Simulation summary

formula, space group, system, functional, remark, result
single-atom F on monolayer h-BN, -, -, rev-vdW-DF2, not checked against measurements, "E_ads (vs. isolated atom, negative = bound) -2.002 eV"
Rh_6 on clean monoclinic ZrO2(-111), -, most stable three-dimensional or standing geometry, r²SCAN+rVV10, -, "shortest intracluster Rh–Rh distance 2.45 Å; shortest distance to a surface O atom 2.06 Å; total Bader charge of the cluster 0.21 e; cluster net spin magnetic moment from Hirshfeld analysis 3.9 Bohr magnetons; metal–support adhesion energy of the whole cluster, with the free cluster held in its adsorbed shape (positive if bound) 7.82 eV"
Si–O bond cleavage in Si(OH)F2-OSiH3 (a cluster model of SiO2) by OH⁻ in aqueous solution, -, "extra explicit waters: 2, etchant: 1 M, mechanism: associative", r²SCAN-D4/SMD//B3LYP-D4, this method missed its lab check, Gibbs free energy barrier at 25 °C (largest rise from the reactants or any preceding minimum) 47.5 kJ/mol; log10 of the pseudo-first-order Eyring rate constant per bond in s⁻¹ at 25 °C and 1 mol/L etchant 4.5
the gas-phase silylation Ir(hfac)(CO)2 + SiH4 → Ir(SiH3)(CO)2 + Hhfac, -, "Hhfac: hexafluoroacetylacetone (enol), hfac: hexafluoroacetylacetonate", ωB97M-V//ωB97X-D3(BJ), -, Eckart tunneling correction factor for the highest transition state at 100 °C 1; Eckart tunneling correction factor for the highest transition state at 200 °C 1; Eckart tunneling correction factor for the highest transition state at 300 °C 1; Eckart tunneling correction factor for the highest transition state at 400 °C 1
cuprite (Cu2O), -, "Cu vacancy neighboring a Zn substitutional on Cu (V(Cu)–Zn(Cu)), ground-state structure at each charge state q", DD-r²SCAN, not checked against measurements, "relaxation volume in charge state 0 -18.9 Å³; (dE_f/dε_∥)_min over orientations, (001) biaxial strain, tension positive, q = 0 12 meV/%; (dE_f/dε_∥)_max over orientations, (001) biaxial strain, tension positive, q = 0 89 meV/%; rate of change of the formation energy with uniaxial-stress tensile strain along [110], q = 0, lowest value over orientations -6 meV/%; dE_f/dε for uniaxial stress ∥ [110] (ε > 0 in tension, q = 0, max. over orientations) 56 meV/%"
Ge4SeS3, No. 2, "Si substitutional on Se (Si(Se)), atomically ordered alloy", HSE06, a charge may not be stable, trap level Et − Ev (2+/4+) 0.13 eV; trap depth Ec − Et (2+/4+) 1.50 eV; trap level Et − Ev (+/2+) 0.33 eV; trap depth Ec − Et (+/2+) 1.31 eV; trap level Et − Ev (0/+) 0.39 eV; trap depth Ec − Et (0/+) 1.24 eV
the reaction CH3C(CH)(CH3)NH2* → CH3C(C)(CH3)NH2* + H* on W(110), -, -, rev-vdW-DF2, -, "TS C···H distance (bond cleavage) 1.63 Å; abs(ν_imag) at the TS, rigid slab 822 cm⁻¹; Bader charge on the adsorbate in the transition state (net) -0.97 e; ZPE(TS) − ZPE(reactant state) -0.11 eV"
CH3Cl on a tetragonal MoSi2(110) surface terminated by both Mo and Si atoms, -, -, rev-vdW-DF2, this method missed its lab check on binding energies, "adsorption Gibbs free energy ΔG_ads(T, p) at T = 200 °C and p = 10 Pa, harmonic approximation 0.37 eV; adsorption Gibbs free energy ΔG_ads(T, p) at T = 300 °C and p = 10 Pa, harmonic approximation 0.59 eV; adsorption Gibbs free energy ΔG_ads(T, p) at T = 400 °C and p = 10 Pa, harmonic approximation 0.80 eV"